Computed values

| crystal | case | functional | remark | energy of mixing from In5GaSe6 and Al5GaSe6 as such sheets [meV/atom] |
|---|---|---|---|---|
| Al3In2GaSe6 | two-dimensional structure | GGA-PBEsol | - | -10.87 |
| Al4InGaSe6 | two-dimensional structure | GGA-PBEsol | doubtful: it includes the strain energy of another functional's geometry | -6.481 |